Computed values

1. cubic ordered Hg₀.₇₅Cd₀.₂₅Te (P-43m): Boltzmann equation in r2SCAN+rVV10 off-diagonal share of the phonon thermal conductivity at room temperature (r2SCAN including dispersion interactions) 14.8 %, mean fractional phonon linewidth ⟨Γ/ω⟩ at room temperature from vdW-corrected r²SCAN 6.4 %
2. MnOsGe (C2/m): DFT (r2SCAN) total magnetic moment per atom 0.0 μ_B/atom
3. trigonal La₃Bi₂Se (P-3m1): DFT (r2SCAN) spin polarization of the current (negative for minority spin) 0.00 %, lowest Drude plasma frequency in any crystal direction 2.10 eV, intraband plasma frequency maximised over crystal directions 3.07 eV, ρλ product 34.5 10⁻¹⁶ Ω m², ρλ along the best axis 28.6 10⁻¹⁶ Ω m², highest ρλ among the transport axes 58.3 10⁻¹⁶ Ω m²
4. CdInSbTe (Pmn21): r2SCAN+rVV10 total magnetic moment per atom 0.0 μ_B/atom
5. trigonal lithium metaniobate: DD-r2SCANH with spin-orbit coupling excess of the smallest direct bandgap over the fundamental bandgap at the DD-r2SCANH level 0.09 eV
6. rhombohedral RbY₃S₄ (R-3m), spin-orbit: if heavy: phonons alone in r2SCAN, at 300 K phonon-limited electrical resistivity at room temperature (r2SCAN, including any spin-orbit correction) 84.02 μΩ-cm, electron MFP at room temperature (r²SCAN, incl. SOC correction if any) 3.2 nm
7. monoclinic Ba₂GeP₂ (P2₁/c): hybrid DFT (HSE06) κ_L along a at room temperature (HSE06, BTE) 1.71 W/m·K, κ_ph,b (300 K, HSE06 BTE) 1.77 W/m·K, BTE-predicted c-direction phonon thermal conductivity κ_ph at room temperature in HSE06 1.89 W/m·K, cutoff MFP giving half of the total lattice thermal conductivity at room temperature by the BTE with the HSE06 hybrid functional 33.1 nm, average isotopically pure lattice thermal conductivity at room temperature (BTE, HSE06) 1.81 W/m·K, fraction of the scattering of heat-carrying phonons arising from four-phonon (4ph) processes in an HSE06 Boltzmann transport calculation at room temperature 6.0 %
8. BaCdBi2 (I4/mmm), (100) surface: r2SCAN+rVV10 surface formation energy 0.7 J/m^2
9. tetragonal NaTlTe (P4/nmm): r2SCAN's bands fitted to HSE06's (with spin-orbit coupling) band-gap energy of the bands employed, from HSE06 with spin-orbit coupling (SOC) 1.34 eV
10. cubic In₃VO₆ (Ia-3), gap: own, wavelength: 589, thickness: 30: r2SCAN+U with independent particles and r2SCAN+U's gap, where absorption reaches 1 per μm (remark: 1.50 eV above the gap) threshold energy hν for an absorption coefficient of 1 per micron 2.70 eV
11. Sc2FeSi2 (C2/m), (20-1) surface: DFT (r2SCAN) work function Φ 3.1 eV
12. karrooite (magnesium dititanate): hybrid DFT (HSE06) κ_ph at room temperature along the most thermally conductive direction, from the BTE at the HSE06 level 10.81 W/m·K
13. tetragonal AgZn₂BO₄ (I-42m): strained cells' levels (r2SCAN, without spin-orbit coupling) conduction-band deformation potential 5.0 eV
14. tetragonal PbCu₂FeTe₄ (I-42m): DFT (r2SCAN) highest magnetic moment on any atom 3.34 μ_B, magnetic polarization J 0.00 T, abs(P(E_F)) 0.00 %, lowest energy among non-FM spin configurations, referenced to FM -17 meV per magnetic atom
15. orthorhombic perovskite bismuth indate (Pna2₁): DFT (r2SCAN) modulus of rigidity 48 GPa, E 126 GPa
16. rhombohedral ordered Mg₀.₅Hg₀.₅Te (R3m): hybrid DFT (HSE06) calculated direct gap E_g^dir 0.99 eV, theoretical density 5.77 g cm⁻³, formation energy ΔE_cp relative to the most competing phases 8 meV atom⁻¹